Q: What does B3LYP-D4/C-PCM with no outer waters give for the aqueous [Ru(C2H4NO2)(OH)(H2O)3] complex (octahedral, singlet, ligand bound by 1 amine N and 1 carboxyl O; ligand, in any protonation state: glycinate)?
A: The highest ν_harm is 3819 cm-1.

Task: estimate the B3LYP-D4/C-PCM with no outer waters result for aqueous [VO2(C2H4O2)2(H2O)2]⁺ (distorted octahedral, singlet, ligand bound by 2 carboxyl O, protonated at carboxyl O ×2; ligand, in any protonation state: acetate).
Answer: highest ν_harm 3794 cm-1